When Cu2AlTeSe2 [Cm] is calculated with HSE06, the density of states within about 0.4 eV of the Fermi level is 0.446 states/eV per atom.

We ran HSE06 on SrPb3TiVO8 [Amm2] and found that its calculated band gap is 2.28 eV.

When Sr2NiSi3 [Pmm2] is calculated with PBEsol, the density of states within about 0.4 eV of the Fermi level is 0.432 states/eV per atom.

When Hg replacing Zn (Hg(Zn)) (4-fold site) in KZn4P3 [R-3m] (1 in 16) is calculated with r2SCAN, the lattice constant a is 4.039 Å, the lattice constant c is 34.50 Å, the mean distance from the doped site to its 4 nearest neighbours is 2.652 Å and the change in volume per atom is 1.953 %.

When Ti substituting for V in NiV2S4 [P-1] (1 in 10) is calculated with optB88-vdW, the density of states within about 0.4 eV of the Fermi level is 0.732 states/eV per atom.

When BaPt2In (11-20) [R-3m] (4.6 Å film) is calculated with r2SCAN, the surface energy is 0.90 J/m2.

When a neutral Sn vacancy in La5Sn3Br [P63/mcm] (36-atom cell) is calculated with LDA, the density of states within about 0.4 eV of the Fermi level is 0.876 states/eV per atom.

We ran r²SCAN+D3(BJ)-ATM on Sr2CaCu2 [P4/mbm] and found that its density of states within about 0.4 eV of the Fermi level is 0.616 states/eV per atom.

We ran HSE06 on ordered Ca2NCl0.5I0.5 (11-20) [R-3m] (7.4 Å film) and found that its calculated band gap is 2.01 eV.

We ran r²SCAN+SOC on neutral antisite Ta on the Zr sublattice (Ta(Zr)) in Zr4TaN4 [I4/m] (36-atom cell, from the pure elements) (remark: doubtful: it includes the strain energy of another functional's geometry) and found that its formation energy is 1.50 eV.

We ran LDA on the (010) surface of Rh4NiZn [C2/m] (15.7 Å film) and found that its work function is 4.50 eV.

We ran PBEsol on MnFe2CoPt2 [P4mm] (remark: doubtful) and found that its lattice constant a is 2.612 Å, its lattice constant c is 10.81 Å, its density is 13.87 g/cm³, its mean distance to the nearest neighbour is 2.525 Å and its shortest distance between two atoms is 2.412 Å.

When the (11-20) surface of Al4P2AsSb [P3m1] (4.0 Å film) is calculated with r²SCAN+rVV10, the surface energy is 0.71 J/m2.

When MgHgSe2 [Pmn21] is calculated with PET-OMAD-S (machine-learned potential), the shear modulus (Hill average) is 13.02 GPa, the Young's modulus (Hill average) is 35.78 GPa, the Poisson's ratio (Hill average) is 0.374, the longitudinal speed of sound in a polycrystal is 3.337 km/s, the transverse speed of sound in a polycrystal is 1.499 km/s and the elastic Debye temperature is 166.9 K.

When the (001) surface of HfTa5W6 [Immm] (20.5 Å film) is calculated with PBEsol, the density of states within about 0.2 eV of the Fermi level is 0.898 states/eV per atom.

We ran PBEsol on a neutral vacant As site (Va(As)) in Cd3AsI3 [Pm] (28-atom cell) (remark: doubtful) and found that its net spin moment of the cell is 0.333 μB and its largest spin moment on one atom is 0.027 μB.

We ran HSE06 on TlFeBr4 (001) [Pnna] (5.1 Å film) (remark: not the ground state) and found that its ionization energy is 7.69 eV.

When dithallium tritelluride (010) [C2/c] (9.7 Å film) is calculated with PBEsol, the electron affinity is 4.07 eV.

When a neutral interstitial H atom (H(i)) in ordered Sr0.8Ca0.2S [I4/mmm] (30-atom cell) is calculated with HSE06, the calculated gap between filled and empty levels is 1.450 eV, the net spin moment of the cell is 1 μB and the largest spin moment on one atom is 0.511 μB.

We ran HSE06 on the (100) surface of CaTl2I4 [C2/m] (13.0 Å film) (remark: doubtful: the cells may differ in a second way, such as a distortion that only some of them made, so their differences needn't come from the stated change) and found that its electron affinity is 2.82 eV.

When FePd2Ni6 (010) [C2/m] (5.3 Å film) is calculated with PBEsol, the surface energy is 2.45 J/m2.

We ran HISS on Tl2MnCl2Br4 (101) [I4/mmm] (5.7 Å film) and found that its net magnetic moment is 0.33 μB/atom.

We ran DD-r²SCANH on InAsS4 [I-4] and found that its calculated widest gap near the Fermi level is 3.434 eV and its calculated gap between filled and empty levels is 3.434 eV.

We ran PBEsol on Hg replacing Ga (Hg(Ga)) (site 1 of 3) in ordered In0.25Ga0.75As [Pm] (1 in 12) and found that its substitution energy is 1.26 eV.